{"compound": "tetragonal Ca₂Ir₄MnP₃", "space_group": "P-4m2, tetragonal", "method": "r²SCAN", "Ca 3d PDOS at E_F (states/eV/Ca atom)": 0.26, "Mn 3d PDOS at E_F (states/eV/Mn atom)": 0.24, "Ir 5d PDOS at E_F (states/eV/Ir atom)": 0.32, "P 3p PDOS at E_F (states/eV/P atom)": 0.33}
{"compound": "orthorhombic CsEuSe₃Zn", "space_group": "Cmcm, orthorhombic", "method": "r²SCAN+rVV10", "Eu 5d PDOS at E_F (states/eV/Eu atom)": 0.038, "Eu 4f PDOS at E_F (states/eV/Eu atom)": 1.58, "Zn 3d PDOS at E_F (states/eV/Zn atom)": 0.011, "Se 4p PDOS at E_F (states/eV/Se atom)": 0.31}
{"compound": "orthorhombic In₂La₅Te₂", "space_group": "Cmce, orthorhombic", "method": "r²SCAN+rVV10", "La 5d PDOS at E_F (states/eV/La atom)": 1.02, "La 4f PDOS at E_F (states/eV/La atom)": 0.084, "In 5s PDOS at E_F (states/eV/In atom)": 0.010, "In 5p PDOS at E_F (states/eV/In atom)": 0.20, "Te 5s PDOS at E_F (states/eV/Te atom)": 0.008, "Te 5p PDOS at E_F (states/eV/Te atom)": 0.055}
{"compound": "hexagonal As₇Ni₁₂Yb₂", "space_group": "P-6, hexagonal", "method": "r²SCAN", "Yb 5d PDOS at E_F (states/eV/Yb atom)": 0.53, "Yb 4f PDOS at E_F (states/eV/Yb atom)": 0.78, "Ni 3d PDOS at E_F (states/eV/Ni atom)": 0.82, "As 4s PDOS at E_F (states/eV/As atom)": 0.030, "As 4p PDOS at E_F (states/eV/As atom)": 0.44}